According to HSE06 on r2SCAN+rVV10 geometries, wurtzite Ga0.75Sc0.25N with Lu on 8.33% of the cation sites (stress-free, one quasi-random Ga32Sc12Lu4N48 cell, lowest unconstrained path found for polarization reversal in 48 formula units) (remark: not checked against measurements) has a switching barrier of 75.5 meV per formula unit. According to r2SCAN+rVV10, B(OiPr)3 adsorbed on α-cristobalite SiO2(101) with 4.9 single silanols per nm² (0.61 intact molecules per nm²) has a net Bader charge on the adsorbate of 0.06 e and a vacuum level shift on adsorption of -0.61 eV. According to detailed balance with unit sticking on optB88-vdW//rev-vdW-DF2, CH3N(CH3)CHCHN(CH3)CH3 on Ni-terminated δ-Ni2Si(100), axes b < a < c (remark: the same calculation in rev-vdW-DF2 missed its lab check on binding energies) has a log10 of the desorption rate constant in s⁻¹ (200 °C) of -6.4, a log10 of the desorption rate constant in s⁻¹ (300 °C) of -2.0 and a log10 of the desorption rate constant in s⁻¹ (400 °C) of 1.0. According to r2SCAN+rVV10, Fe on Pt(100) in pseudomorphic registry has a biaxial misfit strain (positive if stretched) (against its own bcc (100)) of -2.8 %. According to r2SCAN meta-GGA, amorphous In-Ga-Zn oxide (In:Ga:Zn = 10:1:1) (defect-free) (remark: such values missed their lab check, which had only other elements; a learned potential made the glass) has a mean size of the quadrupole coupling C_Q of ¹¹⁵In (mean over 4 quenched samples) of 197 MHz, a mean size of the quadrupole coupling C_Q of ¹¹⁵In (lowest of 4 quenched samples) of 191 MHz, a mean size of the quadrupole coupling C_Q of ¹¹⁵In (highest of 4 quenched samples) of 201 MHz and a scatter (1σ) of the mean size of the quadrupole coupling C_Q of ¹¹⁵In (over 4 quenched samples) of 4 MHz. According to r2SCAN meta-GGA, S at the [1-210](10-12) STGB in hcp Ru (tilt axis [1-210], boundary plane (10-12)) (replacing ruthenium 1.1 Å from the grain-boundary plane, one solute atom for every 0.69 nm²) (remark: this method missed its lab check) has a segregation energy from a substitutional site in bulk Ru (negative if bound) of -0.58 eV. According to ωB97M-V/SMD//B3LYP-D4, the aqueous cleavage of the Si-O bond of Si(CH3)(OH)2-OSiH3 (a cluster model of a low-k organosilicate) by NH2OH (by its O) (associative attack at 1 molar etchant, with 3 more water molecules included explicitly) (remark: this method missed its lab check; the change with temperature is unreliable) has a Gibbs energy barrier at 80 °C (largest rise from the reactants or any minimum reached first) of 110.1 kJ/mol and a log10 of the Eyring rate per bond in s⁻¹ (80 °C, 1 mol/L of etchant) of -3.4. According to r2SCAN meta-GGA, an O atom (bonded to 3 In and 1 Zn; 3.49 Å from the defect) at interstitial H (charge +1; as a hydroxyl; nearest metals Zn at 2.3 Å, In at 2.6 Å, In at 2.7 Å, In at 2.8 Å and In at 2.8 Å) in amorphous In-Zn mixed oxide with a molar In-to-Zn ratio of 2:1 (remark: such values missed their lab check; a learned potential made the glass) has a quadrupole coupling C_Q of ¹⁷O of -2.75 MHz and a field-gradient asymmetry η of 0.70. According to scalar-relativistic MP2, a free pair of neutral indium and tantalum atoms (classical trajectories on the repulsive branch of the lowest potential curve found, at the stated c.m. energy) (remark: not checked against measurements) has a momentum-transfer cross section (at 100 eV) of 5.45 Å². According to ωB97M-V//ωB97X-D3(BJ), the gas-phase dissociative electron attachment e⁻ + AlMe3(OMe2) → AlMe2(OMe2) + CH3⁻ (remark: not checked against measurements) has a thermochemical threshold energy at 0 K of 3.77 eV. At the a collision-limit estimate on CCSD(T)//PBE0-D3(BJ) level, the gas-phase reaction TeHEt → TeH + Et (remark: not checked against measurements; spin-orbit coupling is treated only roughly) shows a log10 of an upper bound on the high-pressure rate constant in s⁻¹ (200 °C) of -5.9, a log10 of an upper bound on the high-pressure rate constant in s⁻¹ (300 °C) of -1.8 and a log10 of an upper bound on the high-pressure rate constant in s⁻¹ (400 °C) of 1.1. At the HSE06 hybrid DFT level, nitrogen substituting for oxygen in amorphous Ga2O3 (at an O site with original Ga–O bond lengths of 1.86, 1.89 and 1.96 Å) (remark: a learned potential made the glass; not checked against measurements, and a related check on crystals missed; a single hole may be bound too weakly; one site in one model) shows an effective correlation energy U of 0.37 eV. At the HSE06 on r2SCAN geometries level, an O atom (bonded to 3 In; 3.07 Å from the defect) at an O vacancy (charge 0; the missing O was bonded to 3 In and 1 Ga; nearest metals In at 1.8 Å, Ga at 1.9 Å, In at 2.6 Å, In at 3.4 Å and In at 3.6 Å) in amorphous In-Ga-Zn oxide (In:Ga:Zn = 2:1:1) (remark: such values missed their lab check; a learned potential made the glass) shows a quadrupole coupling C_Q of ¹⁷O of 5.30 MHz. According to r2SCAN+rVV10, a C atom (in CH3; bonded to 3 H, and to Si of the surface) of reacted InMe3 (split into C2H6ClIn (with Cl from the slab, with no bond to the surface) and CH3 (on Si)) on Si(111), with one Cl on each top Si atom (coverage 0.87 per nm²) (remark: other products may be lower) has a bond length C-H of 1.09 Å, a bond length C-Si (to the surface) of 1.88 Å and a height above the adsorbate-free surface's top heavy atom of -0.1 Å. At the PBEsol on r2SCAN geometries level, vacancy-mediated migration of lithium in Ti2N [P4_2/mnm] (substitutional on the Ti site, paired with V_Ti) (remark: not checked against measurements) shows a solute-vacancy binding energy (positive if they attract) of 0.26 eV. At the LAK on r2SCAN geometries level, an O atom (bonded to 2 Ga and 1 Zn; 3.15 Å from the defect) at an O vacancy (charge +2; the missing O was bonded to 2 In and 2 Zn; nearest metals Zn at 2.1 Å, In at 2.4 Å, In at 2.5 Å, Zn at 2.5 Å and In at 3.2 Å) in amorphous In-Ga-Zn-O (In:Ga:Zn = 3:1:2) (remark: such values missed their lab check; a learned potential made the glass) shows a quadrupole coupling C_Q of ¹⁷O of 3.79 MHz.